1. Ti4N3 [Cmmm], -2.25% uniaxial strain along [010], other dimensions held: MACE-MPA-0 (machine-learned potential) frequency of the lowest Γ-point optical mode (negative values denote imaginary frequencies) 198.9 cm-1